Simulation summary

* m-hafnium oxide, pair made of a vacancy on the oxygen sublattice and a vacancy on the oxygen sublattice, on O bonded to 3 Hf at 2.08 Å on average and O bonded to 3 Hf at 2.08 Å on average, magnetization 1 μB per cell at charge +3 and 0 μB per cell at charge +2: HISS (remark: the pair isn't bound at some charges; this method missed its lab check) charge-state transition level (2+/3+) referenced to the VBM 3.91 eV, charge-state transition level (2+/3+) under the CBM 2.67 eV
* α-cristobalite SiO2(101) with 4.9 single silanols per nm², C atom (in C12H31GaN3; bonded to 3 H and C; C-C 1.53 Å; one of 5 alike) of reacted Ga(NEt2)3 (turned into C12H31GaN3 (with H from the slab, on O)), coverage 0.61 per nm²: HSE06 ΔSCF on r²SCAN+rVV10 geometries (remark: not checked against measurements; other products may be lower) core-level C 1s binding-energy shift (relative to C bonded to 3 H and C in gaseous Ga(NEt2)3) 0.25 eV